Calculated properties

## gas-phase reaction POCl3 + NH3 → POCl2(NH2) + HCl
r²SCAN-D4//PBE0-D3(BJ) results
remark: not checked against measurements; the barrier from the reactants' complex may be much higher
ΔH^‡ at 298 K for one step, referenced to isolated reactants: 89.5 kJ mol⁻¹

## gas-phase formation of Pt(CH2CHCH2)(HCOO) and CH3CHCH2 from Pt(CH2CHCH2)2 and HCOOH by protonolysis
PW6B95-D3(BJ)//ωB97X-D3(BJ) results
remark: the same calculation in ωB97M-V missed its lab check on activation energies; part of the path wasn't followed, so the barrier may be higher
H(TS) − H(separated reactants) at 298 K on the singlet (S = 0) surface: 55.3 kJ mol⁻¹

## gas-phase reaction ZnH(tBu) → ZnH2 + Me2C=CH2
r²SCAN-D4//PBE0-D3(BJ) results
remark: not checked against measurements
enthalpy of activation at 298 K (one step): 168.2 kJ mol⁻¹

## gas-phase reaction InCl2(NHiPr) → InHCl2 + HN=CMe2
r²SCAN-D4//PBE0-D3(BJ) results
remark: not checked against measurements
enthalpy of activation at 298 K (one step): 119.6 kJ mol⁻¹

## the gas-phase reaction cyclo[CH(SiH3)CHCHCHCH] → CpH + SiH2
optB88-vdW//PBE0-D3(BJ) results
remark: the same calculation in ωB97M-V missed its lab check on main-group barriers
activation enthalpy at 298 K (one step): 248.8 kJ mol⁻¹

## gas-phase formation of Mo(NH2NH)Cl3 and HCl from MoCl4 and N2H4 by protonolysis
PBE0-D3(BJ)//ωB97X-D3(BJ) results
remark: the same calculation in ωB97M-V missed its lab check on activation energies; the saddle lies below the separated products
activation enthalpy ΔH‡ at 298 K for the triplet pathway from isolated reactants: -28.0 kJ mol⁻¹

## gas-phase reaction Nb(NtBu)(OiPr)3 → Nb(NtBu)H(OiPr)2 + Me2CO
ωB97M-V//PBE0-D3(BJ) results
remark: not checked against measurements; the saddle lies below the separated products
enthalpy of activation at 298 K (one step): 180.1 kJ mol⁻¹
one-step activation free energy at 298 K and 1 bar: 175 kJ mol⁻¹
one-step activation free energy at 500 K and 1 bar: 172 kJ mol⁻¹
one-step activation free energy at 700 K and 1 bar: 169 kJ mol⁻¹

## gas-phase reaction Y(NEtMe)3 + NH3 → Y(NH2)(NEtMe)2 + HNEtMe
CCSD(T)//PBE0-D3(BJ) results
remark: not checked against measurements; the saddle lies below the separated products; the reactants first form a complex; the barrier from the reactants' complex may be much higher
ΔH^‡ at 298 K for one step, referenced to isolated reactants: -61.9 kJ mol⁻¹

## gas-phase formation of MoO2BrCl and SiH2BrCl from MoO2Br2 and SiH2Cl2 via ligand exchange
r²SCAN-D4//ωB97X-D3(BJ) results
remark: not checked against measurements
H(TS) − H(separated reactants) at 298 K on the singlet (S = 0) surface: 103.9 kJ mol⁻¹

## gas-phase reaction ZrI4 + H2O → ZrI3(OH) + HI
r²SCAN-D4//PBE0-D3(BJ) results
remark: not checked against measurements; the barrier from the reactants' complex may be much higher
ΔH^‡ at 298 K for one step, referenced to isolated reactants: 15.6 kJ mol⁻¹

## gas-phase reaction AlCl2(O2CH) → AlHCl2 + CO2
r²SCAN-D4//PBE0-D3(BJ) results
remark: not checked against measurements; the saddle lies below the separated products
enthalpy of activation at 298 K (one step): 172.0 kJ mol⁻¹

## gas-phase reaction Cu(OtBu) → Cu(OH) + Me2C=CH2
CCSD(T)//PBE0-D3(BJ) results
remark: not checked against measurements
enthalpy of activation at 298 K (one step): 231.3 kJ mol⁻¹